1. gas-phase reaction between WO₂Cl₂ and CH₃OH yielding the addition product WO(CH₃O)(OH)Cl₂: ωB97X-D3(BJ) H-O distance (broken bond, in the product) 4.22 Å, H-O Mayer bond order (broken bond, in the product) 0.00, W-O distance (new bond in the product) 1.85 Å, W-O Mayer bond order (new bond in the product) 1.21, H-O distance (new bond in the product) 0.96 Å, H-O Mayer bond order (new bond in the product) 0.93